{"compound": "NiPO4 (nickel(III) phosphate)", "space_group": "P3_121", "method": "B3LYP", "calculated energy band gap [eV]": 2.32}
{"compound": "B2NP", "space_group": "P3m1", "method": "DFT (PBE)", "remark": "without LO-TO splitting", "highest Γ-point phonon frequency [cm-1]": 954}
{"compound": "ordered Ta0.5Nb0.5Ru3", "space_group": "P4/mmm", "system": "+1.5% [100] uniaxial strain, lateral dimensions fixed", "method": "DFT (PBEsol)", "calculated energy band gap [eV]": 0.00}
{"compound": "Bi2Se2Te", "system": "atomically thin sheet, -0.75% in-plane biaxial strain", "method": "PBEsol+D3(BJ)", "VBM depth below vacuum [eV]": 5.80}
{"compound": "MoRuSi", "space_group": "F-43m", "system": "at the lattice parameters of MoCoSi", "method": "optB88-vdW", "lowest Γ-point phonon frequency excluding acoustic modes (imaginary reported as negative) [cm-1]": 300.4}
{"compound": "NiPt", "space_group": "P3m1", "system": "-1.6% (11-20) biaxial strain", "method": "MEAM (force field)", "volume per atom [Å^3/atom]": 13.0}
{"compound": "GeC (germanium carbide)", "space_group": "Cm", "system": "+2.4% axial strain in the [010] direction", "method": "DFT (PBEsol)", "largest Ge–ligand distance in the first coordination shell [Å]": 2.552, "mean lateral strain ε_lat [%]": -0.344}
{"compound": "ordered Ga0.75In0.25P", "space_group": "R3m", "method": "DFT (PBEsol)", "volume per atom [Å^3/atom]": 21.4}